First-principles data

According to TASK on r2SCAN+rVV10 geometries, 2H-MoSe2 (P63/mmc) with N on 1.56% of the Se sites (5.0×10²⁰ cm⁻³) (bulk layered crystal, periodic array of neutral dopants, at the undoped r2SCAN+rVV10 lattice, no spin-orbit coupling) (remark: not checked against measurements; its carriers are neither clearly free nor bound) has an energy of the conduction valley at 0.25 of the way from K to H relative to the band edge (undoped host) of 0.033 eV, a change on doping in the energy of the conduction valley at 0.25 of the way from K to H relative to the band edge of -0.080 eV and a depth of the valence valley at K below the valence band edge (undoped host) of 0.329 eV.

At the r2SCAN on r2SCAN+rVV10 geometries level, 2H-WSe2 (P63/mmc) with Ta on 2% of the W sites (3.2×10²⁰ cm⁻³) (bulk layered crystal, periodic array of neutral dopants, at the undoped r2SCAN+rVV10 lattice, no spin-orbit coupling) (remark: not checked against measurements) shows an energy of the conduction valley at 0.25 of the way from K to H relative to the band edge (undoped host) of 0.255 eV, a change on doping in the energy of the conduction valley at 0.25 of the way from K to H relative to the band edge of -0.002 eV, a depth of the valence valley at K below the valence band edge (undoped host) of 0.225 eV and a change on doping in the depth of the valence valley at K below the valence band edge of -0.026 eV.

According to TASK on r2SCAN+rVV10 geometries, 2H-WSe2 (P63/mmc) with 12.5% of the W atoms replaced by Ta (2.0×10²¹ cm⁻³) (layered bulk crystal, periodic neutral dopants, pristine r2SCAN+rVV10 cell, no SOC) (remark: not checked against measurements) has an energy of the conduction valley at 0.25 of the way from K to H relative to the band edge (undoped host) of 0.096 eV, a change on doping in the energy of the conduction valley at 0.25 of the way from K to H relative to the band edge of 0.061 eV, a depth of the valence valley at K below the valence band edge (undoped host) of 0.222 eV and a change on doping in the depth of the valence valley at K below the valence band edge of 0.069 eV.

According to LAK on r2SCAN+rVV10 geometries, 2H-MoSe2 (P63/mmc) with P on 2.08% of the Se sites (6.7×10²⁰ cm⁻³) (bulk layered crystal, periodic array of neutral dopants, at the undoped r2SCAN+rVV10 lattice, no spin-orbit coupling) (remark: not checked against measurements) has an energy of the conduction valley at 0.25 of the way from K to H relative to the band edge (undoped host) of 0.172 eV, a change on doping in the energy of the conduction valley at 0.25 of the way from K to H relative to the band edge of -0.021 eV, a depth of the valence valley at K below the valence band edge (undoped host) of 0.315 eV and a change on doping in the depth of the valence valley at K below the valence band edge of 0.060 eV.